First-principles data

According to DFT-r2SCAN, ordered Cd-for-Al substitution (1 per 8 Al sites) in AlN in P6<sub>3</sub>mc (wurtzite structure, neutral Al7CdN8 cell of symmetry P3m1) has a mean lattice constant a (of the host's cell) of 3.157 Å, a mean lattice constant c (of the host's cell) of 5.102 Å, a magnetic moment of Cd of 0.09 μB and a volume change per Cd atom (from the pure host) of 10.0 Å³.

According to DFT-PBEsol, ordered In-for-Si substitution (1 per 16 Si sites) in Si in Fd-3m (neutral Si15In cell of symmetry F-43m) has a mean lattice constant a (of the host's cell) of 5.501 Å.

At the DFT-PBEsol level, ordered Al-for-Ga substitution (1 per 4 Ga sites) in GaAs in F-43m (neutral Ga3AlAs4 cell of symmetry P-43m) shows a mean lattice constant a (of the host's cell) of 5.666 Å.

At the DFT-PBEsol level, ordered Sc-for-Ga substitution (1 per 6 Ga sites) in GaN in P6<sub>3</sub>mc (wurtzite structure, neutral Ga5ScN6 cell of symmetry P31m) shows a mean lattice constant a (of the host's cell) of 3.242 Å and a mean lattice constant c (of the host's cell) of 5.203 Å.

According to RPBE, ordered N-for-C substitution (1 per 16 C sites) in C in Fd-3m (neutral C15N cell of symmetry R3m) (remark: may be of another magnetic state) has a mean lattice constant a (of the host's cell) of 3.609 Å, a mean cell angle α (of the host's cell) of 88.78 degrees, a mean cell angle β (of the host's cell) of 91.22 degrees and a mean cell angle γ (of the host's cell) of 91.22 degrees.